DD-PBE0 on HSE06 geometries gives vanadium (V, which isn't a vacancy) on Si's site next to interstitial H in 4H-SiC [P63mc] (4H polytype, charge -1, spin 1/2, on the hexagonal site of Si, about Cs symmetry, nucleus: V with 1 H at 1.66 Å and 4 C at 1.97 to 2.07 Å, part of the defect and with the most spin) (remark: transition-metal guests' couplings missed their lab check; a mean over unlike nuclei or directions; the orbital term is left out, and may be large) a ⁵¹V isotropic HFCC of -68.5 MHz and a ⁵¹V anisotropic hyperfine coupling constant b (A∥ = A_iso + 2b) of -88.8 MHz.